r²SCAN+rVV10 predicts that a C atom (bonded to 3 H and Si; C-Si 1.89 Å; one of 2 alike) of intact adsorbed SiMe3(NHSiMe3) on Ru(0001) surface with a 1/4 ML p(2×2) oxygen adlayer in hcp hollow sites (at a coverage of 0.99/nm²) has a smallest bond length d(C–H) of 1.09 Å, a maximum C–H bond length of 1.12 Å and a height above the topmost non-hydrogen atom of the adsorbate-free surface of 1.5 Å.

PBE0-D3(BJ)/SMD//B3LYP-D4 with no outer waters predicts that the aqueous conversion of [Sn(NH3)(H2O)5]²⁺ (distorted pentagonal pyramidal, singlet) to [Sn(NH3)(H2O)3]²⁺ (seesaw, singlet) (balanced by liquid water) (remark: not checked against measurements) has a ΔG⦵ at 25 °C of -8.5 kJ mol⁻¹.

r²SCAN on HSE06 geometries predicts that Cu on Zr's site in monoclinic ZrO2 in P21/c (charge -2, spin 1/2, about C1 symmetry, nucleus: O with 1 Cu at 2.10 Å and 3 Zr at 2.14 to 2.26 Å, 2.1 Å from the atom with the most spin) (remark: in a test radical the isotropic part was over 25% off the all-electron value) has a Fermi contact hyperfine coupling a$_{iso}$ of ¹⁷O of -46.5 MHz and an electron–nuclear dipolar coupling constant T for ¹⁷O (A∥ = A$_{iso}$ + 2T) of -14.3 MHz.

DD-PBE0 on HSE06 geometries gives an oxygen monovacancy in monoclinic HfO$_{2}$ in P2$_{1}$/c, monoclinic (charge +1, spin 1/2, on the O site with 3 Hf at a mean 2.08 Å, about C1 symmetry, nucleus: Hf with 6 O at 2.03 to 2.22 Å, with the most spin) a N↑ − N↓ in the atom's Voronoi cell of 0.255 electrons.